First-principles data

crystal; space group; theory; remark; result
orthorhombic SrBaOTe; #63; HSE06; -; "computed least direct gap 2.95 eV; computed band gap with spin-orbit coupling 2.84 eV; computed least direct gap with spin-orbit coupling 2.84 eV"
KAg2Be2F7; R32; HSE06; -; "computed least direct gap 4.43 eV; computed band gap with spin-orbit coupling 4.21 eV; computed least direct gap with spin-orbit coupling 4.28 eV"
rhombohedral LuAlB2O6; #148; HSE06; -; "computed least direct gap 7.90 eV; computed band gap with spin-orbit coupling 7.73 eV"
monoclinic C12H18BaN8O10; #5; r2SCAN+rVV10; -; computed least direct gap 3.23 eV
monoclinic ordered Mg0.5Hg0.5S; #8; HSE06; -; "computed least direct gap 2.05 eV; computed band gap with spin-orbit coupling 2.03 eV; computed least direct gap with spin-orbit coupling 2.03 eV"
monoclinic cesium iron titanium oxide CsFeTi2O6; #15; r2SCAN+U; -; computed least direct gap 3.06 eV
orthorhombic gold niobium sulfide AuNbS3; #63; HSE06; -; "computed least direct gap 0.50 eV; computed band gap with spin-orbit coupling 0.24 eV; computed least direct gap with spin-orbit coupling 0.47 eV"
orthorhombic strontium silver protactinium sulfide SrAgPaS4; #74; HSE06; -; "computed least direct gap 1.87 eV; computed band gap with spin-orbit coupling 1.65 eV; computed least direct gap with spin-orbit coupling 1.65 eV"
Li2CeSe3; C2/m; r²SCAN; -; computed least direct gap 1.12 eV
orthorhombic rubidium triiodide; #62; HSE06; -; "computed least direct gap 2.69 eV; computed band gap with spin-orbit coupling 2.39 eV; computed least direct gap with spin-orbit coupling 2.42 eV"
triclinic C12H16O6; #2; HSE06; -; "computed least direct gap 6.64 eV; computed band gap with spin-orbit coupling 6.65 eV"
triclinic C10H13BrO4S; #2; HSE06; -; "computed least direct gap 4.79 eV; computed band gap with spin-orbit coupling 4.71 eV"
orthorhombic lanthanum americium oxide La3AmO7; #63; HSE06; -; computed least direct gap 2.53 eV
CaBi2InO6; R3; HSE06; -; "computed least direct gap 1.35 eV; computed band gap with spin-orbit coupling 0.71 eV"
monoclinic Na2CO3·10H2O; #9; HSE06; -; "computed least direct gap 6.35 eV; computed band gap with spin-orbit coupling 6.35 eV"
hexagonal Ca-Ag-Bi compound CaAgBi; #186; HSE06; -; "computed least direct gap 0.17 eV; computed band gap with spin-orbit coupling 0.00 eV"
double half-Heusler NiFeTi2Sb2; #122; HSE06; -; "computed least direct gap 1.36 eV; computed band gap with spin-orbit coupling 1.02 eV; computed least direct gap with spin-orbit coupling 1.34 eV"
monoclinic rubidium uranium tin sulfide Rb3USn2S6; #12; HSE06; -; computed least direct gap 1.71 eV
FeTi2O5; Cmcm; HSE06; -; computed least direct gap 2.00 eV
ZrNbO4; C2/m; HSE06; -; "computed least direct gap 1.36 eV; computed band gap with spin-orbit coupling 1.11 eV"
triclinic iron vanadium oxide FeV5O12; #1; HSE06; -; computed least direct gap 0.92 eV
monoclinic cesium potassium bismuth oxide CsK3Bi2O5; #8; HSE06; -; "computed least direct gap 4.21 eV; computed band gap with spin-orbit coupling 3.80 eV; computed least direct gap with spin-orbit coupling 4.08 eV"
orthorhombic cesium strontium copper fluoride CsSrCuF6; #74; HSE06; -; computed least direct gap 3.60 eV
tetragonal Cu2BiPrO2Se2; #99; HSE06; 4f levels left out; computed least direct gap 1.17 eV
triclinic C6H8IN3O2; #2; HSE06; -; "computed least direct gap 3.32 eV; computed band gap with spin-orbit coupling 3.20 eV; computed least direct gap with spin-orbit coupling 3.22 eV"
FrZnNiF6; Imma; HSE06; -; "computed least direct gap 2.98 eV; computed band gap with spin-orbit coupling 2.94 eV"
rhombohedral potassium promethium thorium selenide K3Pm3ThSe8; #166; HSE06; 4f levels left out; "computed least direct gap 2.74 eV; computed band gap with spin-orbit coupling 2.59 eV; computed least direct gap with spin-orbit coupling 2.59 eV"
phase II sodium sulphate; -; HSE06; -; "computed least direct gap 7.23 eV; computed band gap with spin-orbit coupling 7.19 eV"
Ag2Al2SeS3; C2; HSE06; -; "computed least direct gap 2.92 eV; computed band gap with spin-orbit coupling 2.89 eV"
tetragonal silver palladium fluoride AgPd2F6; #136; HSE06; -; computed least direct gap 1.28 eV
rhombohedral rubidium thallium oxide RbTlO2; #166; HSE06; -; "computed least direct gap 2.16 eV; computed band gap with spin-orbit coupling 2.02 eV; computed least direct gap with spin-orbit coupling 2.12 eV"
orthorhombic thallium silver mercury fluoride TlAg2HgF8; #22; r²SCAN; -; "computed least direct gap 0.49 eV; computed band gap with spin-orbit coupling 0.38 eV"